Calculations on Ag3SnTe4 (I-42m) with r2SCAN+rVV10 yield a formation energy from the elements of -0.1 eV atom⁻¹.